the reaction Ti(CH3)Cl3* → Ti(CH3)Cl2* + Cl* on Si/Ti-terminated Ti5Si3(0001)
functional: optB88-vdW//rev-vdW-DF2
remark: this method puts whole depositions too far uphill; the program warned about an electronic state
reaction energy at infinite separation of the adsorbed species: -1.83 eV

gaseous PtO(OH), name: hydroxooxoplatinum
functional: G0W0@ωB97X-D3(BJ)//ωB97X-D3(BJ)
remark: not checked against measurements
vertical ionization energy from occupied level 1 (counted from the HOMO, degenerate levels as one): 10.3 eV
vertical ionization energy from occupied level 2 (counted from the HOMO, degenerate levels as one): 10.4 eV
vertical ionization energy from occupied level 3 (counted from the HOMO, degenerate levels as one): 10.5 eV
vertical ionization energy from occupied level 4 (counted from the HOMO, degenerate levels as one): 11.5 eV
vertical ionization energy from occupied level 5 (counted from the HOMO, degenerate levels as one): 11.8 eV
vertical ionization energy from occupied level 6 (counted from the HOMO, degenerate levels as one): 12.8 eV

adsorbate-free ZrN(100), ordered monolayer of the carboxylic acid C9H18O2 (R-COOH → RCOO* + ½ H2, R = octyl), Γ = 4.77 molecules nm⁻², 1/cell
functional: rev-vdW-DF2
remark: this kind of calculation missed its lab check; such changes were mostly too negative
Φ_coated − Φ_uncoated: 0.14 eV

alpha-Al2O3 (R-3c), tantalum atom occupying an aluminum lattice site, charge -3, spin 1/2, about C1 symmetry, nucleus: Al with 3 O at 1.83 to 1.93 Å, 2.54 Å from the atom with the most spin
functional: r2SCAN on HSE06 geometries
remark: this charge is never the stable one
²⁷Al CQ: 10.5 MHz
∫(ρ↑ − ρ↓) dV over the atom's Voronoi cell: -0.007 electrons

hydroxylated (001) face of monoclinic-phase HfO2 bearing 7.6 bridging OH groups per square nanometer, Al atom (in AlCl2; bonded to 2 Cl, and to 3 O of the surface) of reacted AlCl3 (split into AlCl2 (on Hf and O) and Cl (on Hf)), surface concentration Γ = 0.95 nm⁻²
functional: HSE06 ΔSCF on r2SCAN+rVV10 geometries
remark: its lab check passed, but had no case like this; its calibration, in a metal, may not carry over; other products may be lower
Al 2p3/2 binding energy (referenced to the vacuum level of the adsorbate-free surface, calibrated to one measured line): 79.65 eV

reaction PtF6* → PtF5* + F* on Si-terminated PtSi(011) (axes b < a < c) precovered with 5.1 F per nm², supercell area of 1.58 nm²
functional: rev-vdW-DF2
remark: this method missed its lab check on clean surfaces' barriers; the barrier may be too high, as the path starts above the reactants' lowest state; the surface itself rearranges; the layer rearranges into a higher form than its reference, and a lower one may exist; a lower path, on which other bonds change too, may exist; further bonds break past the saddle
ΔETS relative to the clean surface (gas-phase reference for both): 2.85 eV

amorphous Ga-Zn-O with Ga:Zn = 2:1, O atom (bonded to 2 Ga and 2 Zn; 3.07 Å from the defect) at an O vacancy (charge 0; the missing O was bonded to 2 Ga and 1 Zn; nearest metals Zn at 1.3 Å, Ga at 1.6 Å, Ga at 2.8 Å, Ga at 3.2 Å and Ga at 3.5 Å)
functional: LAK on r2SCAN geometries
remark: such values missed their lab check; a learned potential made the glass; includes a lasting rearrangement of the glass
¹⁷O QCC (C_Q): -3.69 MHz

InP, nitrogen atom occupying a phosphorus lattice site neighboring an oxygen atom occupying a phosphorus lattice site, charge 0, spin 1/2, about Cs symmetry, nucleus: P with 4 In at 2.56 Å, 6.55 Å from the atom with the most spin, mean of 2 alike
functional: HSE
remark: the isotropic part lacks core polarization
A_iso(³¹P): 35.5 MHz
b(³¹P) (A∥ = a + 2b): 3.74 MHz